{"formula": "WTi₃C₄", "sg": "R3̄m", "case": "substitutional zirconium on the titanium site (Zr_Ti) (site 2 of 2), substituted fraction x = 1/12", "xc": "DFT (LDA)", "remark": "doubtful: it includes the strain energy of another functional's geometry", "substitution energy [eV]": 0.62}
{"formula": "CrF₃", "sg": "R3̄c", "case": "substitutional oxygen on the fluorine site (O_F), substituted fraction x = 1/24", "xc": "vdW-DF2", "remark": "doubtful: it includes the strain energy of another functional's geometry", "substitution energy [eV]": 1.74}
{"formula": "WSeS", "sg": "P6̄m2", "case": "substitutional arsenic on the sulfur site (As_S) (site 1 of 2), substituted fraction x = 1/12", "xc": "DFT (PBE)", "remark": "doubtful: it includes the strain energy of another functional's geometry", "substitution energy [eV]": 2.07}
{"formula": "GaAlN2", "sg": "P3m1", "case": "Sc substituting for Al (site 2 of 2), 1 in 8", "xc": "PET-MAD-S 1.6 (machine-learned potential)", "substitution energy [eV]": -0.03}
{"formula": "InGa₃Se₃S", "sg": "P3m1", "case": "substitutional tin on the indium site (Sn_In), substituted fraction x = 1/4", "xc": "PBE+D3(BJ)", "substitution energy [eV]": 0.98}
{"formula": "cinnabar-type CdTe", "sg": "P3₁21", "case": "substitutional antimony on the tellurium site (Sb_Te), substituted fraction x = 1/12", "xc": "PET-OMat-S+D3(BJ) (machine-learned potential)", "substitution energy [eV]": 1.17}
{"formula": "Ca3PbF8", "sg": "P4/mmm", "case": "Bi substituting for Pb, 1 in 4", "xc": "SevenNet-0 (machine-learned potential)", "substitution energy [eV]": 1.14}
{"formula": "In₄PAs₃", "sg": "R3m", "case": "substitutional sulfur on the arsenic site (S_As) (site 1 of 3), substituted fraction x = 1/12", "xc": "PBE+D3(BJ)", "remark": "doubtful: it includes the strain energy of another functional's geometry", "substitution energy [eV]": -0.46}
{"formula": "ZrMoS4", "sg": "R3m", "case": "Ta substituting for Zr, 1 in 4", "xc": "PBE+D3(BJ)", "substitution energy [eV]": 0.76}
{"formula": "Ca₂Sn", "sg": "Pnma", "case": "substitutional yttrium on the calcium site (Y_Ca) (4-fold site), substituted fraction x = 1/16", "xc": "SCAN", "remark": "doubtful: it includes the strain energy of another functional's geometry", "substitution energy [eV]": 0.28}
{"formula": "CuNi₇", "sg": "Fm3̄m", "case": "substitutional zinc on the nickel site (Zn_Ni) (next to 12 Ni), substituted fraction x = 1/28", "xc": "DFT (PBEsol)", "substitution energy [eV]": -0.43}
{"formula": "rock-salt ZrC", "sg": "Fm-3m", "case": "N substituting for C, 1 in 16", "xc": "DFT (PBE)", "substitution energy [eV]": -2.07}
{"formula": "Ba2NaAgCu2O4", "sg": "P-1", "case": "Pd substituting for Cu (6-fold site), 1 in 6", "xc": "PET-OMat-S (machine-learned potential)", "substitution energy [eV]": 0.87}
{"formula": "RbZn₄As₃", "sg": "P4/mmm", "case": "substitutional tellurium on the arsenic site (Te_As) (8-fold site), substituted fraction x = 1/12", "xc": "SevenNet-0+D3(BJ) (machine-learned potential)", "substitution energy [eV]": 0.14}
{"formula": "Y₂ScInN₄", "sg": "P2/m", "case": "substitutional hafnium on the yttrium site (Hf_Y) (site 1 of 2), substituted fraction x = 1/8", "xc": "DFT (PBEsol)", "remark": "doubtful", "substitution energy [eV]": -0.31}
{"formula": "SnBiSbSe₄", "sg": "R3m", "case": "substitutional chlorine on the selenium site (Cl_Se) (next to 3 Bi and 3 Sb), substituted fraction x = 1/16", "xc": "DFT (LDA)", "substitution energy [eV]": -0.34}
{"formula": "InGaAsSb", "sg": "R3m", "case": "substitutional magnesium on the indium site (Mg_In), substituted fraction x = 1/7", "xc": "optB88-vdW", "remark": "doubtful: it includes the strain energy of another functional's geometry", "substitution energy [eV]": -0.34}
{"formula": "Li₆ZnO₄", "sg": "P4₂/nmc", "case": "substitutional aluminum on the zinc site (Al_Zn), substituted fraction x = 1/4", "xc": "PET-OMat-S (machine-learned potential)", "substitution energy [eV]": -2.56}
{"formula": "AgCuBr₂", "sg": "R3m", "case": "substitutional manganese on the silver site (Mn_Ag), substituted fraction x = 1/7", "xc": "DFT (PBE)", "substitution energy [eV]": 0.67}
{"formula": "MgZn₃S₃Se", "sg": "R3m", "case": "substitutional copper on the zinc site (Cu_Zn) (next to 4 S), substituted fraction x = 1/12", "xc": "PET-OMat-S+D3(BJ) (machine-learned potential)", "substitution energy [eV]": 1.60}
{"formula": "AlBP₂", "sg": "C2/m", "case": "substitutional sulfur on the phosphorus site (S_P) (next to 1 Al, 2 B and 1 P), substituted fraction x = 1/24", "xc": "rVV10", "substitution energy [eV]": 0.74}
{"formula": "NiAg", "sg": "R3̄m", "case": "substitutional zinc on the silver site (Zn_Ag), substituted fraction x = 1/16", "xc": "SevenNet-l3i5 (machine-learned potential)", "substitution energy [eV]": -0.99}
{"formula": "CoPtSi₂", "sg": "Pmn2₁", "case": "substitutional silver on the platinum site (Ag_Pt), substituted fraction x = 1/8", "xc": "DFT (PBEsol)", "substitution energy [eV]": 2.47}
{"formula": "CuBiOTe", "sg": "P4/nmm", "case": "substitutional nickel on the copper site (Ni_Cu), substituted fraction x = 1/8", "xc": "DFT (PBE)", "substitution energy [eV]": 0.26}
{"formula": "Sn4Ge2SeTe5", "sg": "P3m1", "case": "In substituting for Sn (site 1 of 4), 1 in 12", "xc": "PET-OMat-S (machine-learned potential)", "substitution energy [eV]": -0.04}
{"formula": "ZnSnPAs", "sg": "Pmm2", "case": "substitutional copper on the zinc site (Cu_Zn), substituted fraction x = 1/8", "xc": "PBE+D3(BJ)", "remark": "doubtful: it includes the strain energy of another functional's geometry", "substitution energy [eV]": 0.88}
{"formula": "C15 HfFe₂", "case": "substitutional zinc on the iron site (Zn_Fe), substituted fraction x = 1/16", "xc": "DFT (r2SCAN)", "remark": "doubtful: it includes the strain energy of another functional's geometry", "substitution energy [eV]": 0.66}
{"formula": "C15b CaMgNi₄", "case": "substitutional cadmium on the magnesium site (Cd_Mg), substituted fraction x = 1/4", "xc": "DFT (PBEsol)", "substitution energy [eV]": 0.27}
{"formula": "MoSnSi", "sg": "P3₂12", "case": "substitutional bismuth on the tin site (Bi_Sn), substituted fraction x = 1/9", "xc": "RPBE", "remark": "doubtful: it includes the strain energy of another functional's geometry", "substitution energy [eV]": 1.70}
{"formula": "ZrSnS3Se", "sg": "P3m1", "case": "Sb substituting for Se, 1 in 4", "xc": "PBE+D3(BJ)", "substitution energy [eV]": 1.48}
{"formula": "YScInN3", "sg": "Imm2", "case": "Ba substituting for Y, 1 in 5", "xc": "DFT (LDA)", "remark": "doubtful: it includes the strain energy of another functional's geometry", "substitution energy [eV]": 5.71}
{"formula": "KNaTiF₆", "sg": "F4̄3m", "case": "substitutional barium on the potassium site (Ba_K), substituted fraction x = 1/4", "xc": "DFT (LDA)", "remark": "doubtful: it includes the strain energy of another functional's geometry", "substitution energy [eV]": -1.58}